Computed values

pristine MgO (100) facet, surface Mg atom (bonded to 5 O, and to Cl of the adsorbate; 0.1 Å above the adsorbate-free surface's top heavy atom; one of 3 alike) beside intact adsorbed SiHCl3, areal coverage of 0.71 per square nanometer
functional: r2SCAN ΔSCF on r2SCAN+rVV10 geometries
remark: its lab check passed, but had no case like this; a bond of the surface opens
core-level Mg 2p3/2 binding-energy shift (relative to the substrate's own line): 0.76 eV
initial-state part of the Mg 2p3/2 shift (relative to the substrate's own line): 0.60 eV
final-state (screening) part of the Mg 2p3/2 shift (relative to the substrate's own line): 0.16 eV